Computed values

[r2SCAN+rVV10] amorphous Si₃N₄ surface with 4.3 NH₂ nm⁻² and 4.3 NH nm⁻², reaction Ru(cymene)(chd) → Ru(cymene)* + chd (Ru(cymene)(chd) = (1,3-cyclohexadiene)(p-cymene)ruthenium), slab cell with a surface area of 1.16 nm² (remark: its edge-sharing tetrahedra may be unusually reactive; one patch of a glass that a learned potential made; the slab has a lower form): interatomic distance across the newly formed Ru–N bond in the relaxed product = 2.32 angstrom